{"compound": "rhombohedral Co9YZr2", "space_group": "R-3m, rhombohedral", "method": "DFT (r2SCAN)", "average Bader volume of Y [Å³]": 13.9, "average Bader volume of Zr [Å³]": 13.9, "average Bader volume of Co [Å³]": 13.7}
{"compound": "tetragonal MnPt3Zn2", "space_group": "P4/mmm, tetragonal", "method": "DFT (r2SCAN)", "average Bader volume of Mn [Å³]": 10.2, "average Bader volume of Pt [Å³]": 18.6, "average Bader volume of Zn [Å³]": 10.1}
{"compound": "monoclinic Br2Cl3Cs6F", "space_group": "C2/m, monoclinic", "method": "r²SCAN+rVV10", "average Bader volume of Cs [Å³]": 39.8, "average Bader volume of Br [Å³]": 45.5, "average Bader volume of Cl [Å³]": 39.8, "average Bader volume of F [Å³]": 22.7}
{"compound": "monoclinic I6KNa2Tl3", "space_group": "C2/m, monoclinic", "method": "r²SCAN+rVV10", "average Bader volume of K [Å³]": 21.7, "average Bader volume of Na [Å³]": 10.7, "average Bader volume of Tl [Å³]": 33.9, "average Bader volume of I [Å³]": 54.2}
{"compound": "tetragonal GeLaPt", "space_group": "I41md, tetragonal", "method": "DFT (r2SCAN)", "average Bader volume of La [Å³]": 21.8, "average Bader volume of Pt [Å³]": 26.7, "average Bader volume of Ge [Å³]": 20.7}
{"compound": "orthorhombic BiCdCsTe3", "space_group": "Cmcm, orthorhombic", "method": "r²SCAN+rVV10", "average Bader volume of Cs [Å³]": 39.4, "average Bader volume of Bi [Å³]": 26.1, "average Bader volume of Cd [Å³]": 22.5, "average Bader volume of Te [Å³]": 45.9}
{"compound": "rhombohedral LaO6SbSr2", "space_group": "R-3, rhombohedral", "method": "DFT (r2SCAN)", "average Bader volume of Sr [Å³]": 17.4, "average Bader volume of La [Å³]": 18.1, "average Bader volume of Sb [Å³]": 8.9, "average Bader volume of O [Å³]": 15.1}
{"compound": "AgGa(SeO4)2", "space_group": "P-3", "method": "DFT (r2SCAN)", "average Bader volume of Ag [Å³]": 19.6, "average Bader volume of Ga [Å³]": 6.7, "average Bader volume of Se [Å³]": 8.0, "average Bader volume of O [Å³]": 13.9}
{"compound": "monoclinic F6Mn2Sn", "space_group": "C2/m, monoclinic", "method": "r²SCAN+U", "average Bader volume of Mn [Å³]": 10.4, "average Bader volume of Sn [Å³]": 20.5, "average Bader volume of F [Å³]": 16.4}
{"compound": "CrNi9In2", "space_group": "P4/mmm", "method": "DFT (r2SCAN)", "average Bader volume of Cr [Å³]": 9.8, "average Bader volume of Ni [Å³]": 11.8, "average Bader volume of In [Å³]": 14.0}
{"compound": "TlPH2Se2", "space_group": "C2/m", "method": "r²SCAN+rVV10", "average Bader volume of Tl [Å³]": 30.8, "average Bader volume of P [Å³]": 11.9, "average Bader volume of H [Å³]": 8.3, "average Bader volume of Se [Å³]": 34.2}
{"compound": "cubic Cr4Cu3MgO12", "space_group": "Im-3, cubic", "method": "r²SCAN+U", "average Bader volume of Cu [Å³]": 8.7, "average Bader volume of Mg [Å³]": 5.6, "average Bader volume of Cr [Å³]": 6.9, "average Bader volume of O [Å³]": 10.6}
{"compound": "Hf4MoPd3", "space_group": "P4/mmm", "method": "DFT (r2SCAN)", "average Bader volume of Hf [Å³]": 14.4, "average Bader volume of Mo [Å³]": 21.1, "average Bader volume of Pd [Å³]": 22.0}
{"compound": "monoclinic MgPd8V2", "space_group": "C2/m, monoclinic", "method": "DFT (r2SCAN)", "average Bader volume of Mg [Å³]": 5.4, "average Bader volume of V [Å³]": 10.2, "average Bader volume of Pd [Å³]": 17.2}
{"compound": "monoclinic BaFrS4Sb", "space_group": "P21/m, monoclinic", "method": "r²SCAN+rVV10", "average Bader volume of Fr [Å³]": 43.8, "average Bader volume of Ba [Å³]": 27.2, "average Bader volume of Sb [Å³]": 18.3, "average Bader volume of S [Å³]": 35.8}
{"compound": "Th2Au3Zn", "space_group": "Imm2", "method": "DFT (r2SCAN)", "average Bader volume of Th [Å³]": 22.1, "average Bader volume of Au [Å³]": 24.5, "average Bader volume of Zn [Å³]": 16.2}
{"compound": "Ti4Pd4Au", "space_group": "I4/mmm", "method": "DFT (r2SCAN)", "average Bader volume of Ti [Å³]": 11.8, "average Bader volume of Pd [Å³]": 18.3, "average Bader volume of Au [Å³]": 19.3}
{"compound": "tetragonal PtTiV2", "space_group": "P42/mmc, tetragonal", "method": "DFT (r2SCAN)", "average Bader volume of Ti [Å³]": 10.4, "average Bader volume of V [Å³]": 11.6, "average Bader volume of Pt [Å³]": 24.0}
{"compound": "Sr6Bi2SbI3", "space_group": "C2/m", "method": "r²SCAN+rVV10", "average Bader volume of Sr [Å³]": 22.1, "average Bader volume of Bi [Å³]": 59.8, "average Bader volume of Sb [Å³]": 57.9, "average Bader volume of I [Å³]": 56.3}
{"compound": "Y2PtGa", "space_group": "P4/mmm", "method": "DFT (r2SCAN)", "average Bader volume of Y [Å³]": 15.6, "average Bader volume of Pt [Å³]": 30.7, "average Bader volume of Ga [Å³]": 25.8}
{"compound": "monoclinic Ag2MgY8", "space_group": "C2/m, monoclinic", "method": "DFT (r2SCAN)", "average Bader volume of Y [Å³]": 23.9, "average Bader volume of Mg [Å³]": 43.5, "average Bader volume of Ag [Å³]": 42.2}
{"compound": "monoclinic Ge5Rh3Tm2", "space_group": "C2/c, monoclinic", "method": "DFT (r2SCAN)", "average Bader volume of Tm [Å³]": 15.6, "average Bader volume of Rh [Å³]": 19.3, "average Bader volume of Ge [Å³]": 17.0}
{"compound": "LaFeAsO", "space_group": "P4/nmm", "method": "DFT (r2SCAN)", "average Bader volume of La [Å³]": 19.6, "average Bader volume of Fe [Å³]": 13.5, "average Bader volume of As [Å³]": 26.8, "average Bader volume of O [Å³]": 13.3}
{"compound": "MgV2O2F6", "space_group": "P1", "method": "r²SCAN+U", "average Bader volume of Mg [Å³]": 5.0, "average Bader volume of V [Å³]": 7.0, "average Bader volume of O [Å³]": 15.8, "average Bader volume of F [Å³]": 16.0}
{"compound": "orthorhombic AgCsHgSe2", "space_group": "Cmme, orthorhombic", "method": "r²SCAN+rVV10", "average Bader volume of Cs [Å³]": 37.8, "average Bader volume of Ag [Å³]": 24.8, "average Bader volume of Hg [Å³]": 24.0, "average Bader volume of Se [Å³]": 32.7}
{"compound": "orthorhombic AgLa2N", "space_group": "Cmcm, orthorhombic", "method": "DFT (r2SCAN)", "average Bader volume of La [Å³]": 23.5, "average Bader volume of Ag [Å³]": 28.6, "average Bader volume of N [Å³]": 15.6}
{"compound": "triclinic Mg4N4Sn", "space_group": "P-1, triclinic", "method": "DFT (r2SCAN)", "average Bader volume of Mg [Å³]": 5.4, "average Bader volume of Sn [Å³]": 14.5, "average Bader volume of N [Å³]": 19.3}
{"compound": "tetragonal Br5GaTl4", "space_group": "I4/mmm, tetragonal", "method": "r²SCAN+rVV10", "average Bader volume of Tl [Å³]": 32.5, "average Bader volume of Ga [Å³]": 26.0, "average Bader volume of Br [Å³]": 38.3}
{"compound": "orthorhombic CoIrRuV", "space_group": "Pmmm, orthorhombic", "method": "DFT (r2SCAN)", "average Bader volume of V [Å³]": 8.7, "average Bader volume of Co [Å³]": 10.6, "average Bader volume of Ru [Å³]": 14.7, "average Bader volume of Ir [Å³]": 17.1}
{"compound": "tetragonal As2CaMn2", "space_group": "I4/mmm, tetragonal", "method": "DFT (r2SCAN)", "average Bader volume of Ca [Å³]": 15.2, "average Bader volume of Mn [Å³]": 13.6, "average Bader volume of As [Å³]": 30.0}
{"compound": "orthorhombic Al4NiZr", "space_group": "Cmcm, orthorhombic", "method": "DFT (r2SCAN)", "average Bader volume of Zr [Å³]": 16.2, "average Bader volume of Ni [Å³]": 27.0, "average Bader volume of Al [Å³]": 12.9}
{"compound": "cubic Ga4Rh4Sr3", "space_group": "I-43m, cubic", "method": "DFT (r2SCAN)", "average Bader volume of Sr [Å³]": 19.4, "average Bader volume of Rh [Å³]": 22.8, "average Bader volume of Ga [Å³]": 20.6}